Simulation summary

[DFT (PBEsol)] Ti₁₄C₁₃Bi (R3m, no. 160): volumetric mass density = 5.77 g cm⁻³, energy above the lowest-energy combination of other phases = 26 meV per atom, DOS at the Fermi level = 0.16 per eV per atom